Simulation summary

## BaLaAuGa (F-43m)
PBEsol results
average DOS within approximately ±0.2 eV of the Fermi level: 0.712 states/eV per atom
mean magnitude of the group velocity on the Fermi surface: 4.964 10⁵ m/s
Hill shear modulus: 17.71 GPa
Young's modulus E in the Hill approximation: 47.38 GPa
second-order elastic constant C11: 66.44 GPa
second-order elastic constant C12: 39.63 GPa